Computed values

* tin dioxide (SnO2) [P3_121]: DFT (r2SCAN) structural energy difference relative to the P3221 form 0.01 meV per atom
* rutile germania: WC structural energy difference relative to the P3221 form -116.8 meV per atom
* alpha-cristobalite SiO2 [P41212]: MACE-MPA-0 (machine-learned potential) structural energy difference relative to the P3221 form -8.87 meV per atom
* mercury telluride (HgTe) [F-43m]: DFT (LDA) (remark: doubtful: it includes the strain energy of another functional's geometry) structural energy difference relative to the P3221 form -29.98 meV per atom